DFT results

| compound | case | theory | average outward displacement of the defect's nearest neighbors [Å] | largest displacement magnitude among host-lattice atoms [Å] |
|---|---|---|---|---|
| zircon-type BNbO<sub>4</sub> | neutral B vacancy, 36 atoms/cell | DFT-PBEsol | 0.071 | 0.072 |